Computed values

[BEEF-vdW] Ga6IrTeSe (P-6) (remark: doubtful: it includes the strain energy of another functional's geometry): energy per atom referenced to the P-62c atomic arrangement = 3.508 meV atom⁻¹